Computed values

We ran r²SCAN on Zr2N2Te (Immm) and found that its ΔE(VB1–VB2) is 2.04 eV.